With r2SCAN, we obtain for orthorhombic TiSnTe4 (P2221, #17) a theoretical E_g of 0.0 eV.
With HSEsol, we obtain for hexagonal LaCu2In3 (P6/mmm, #191) a mean atomic volume of 21 Å³/atom.